Calculated properties

ordered W0.6Mo0.4Si2 (C2/m, #12) by PBEsol -> E_f -0.51 eV/atom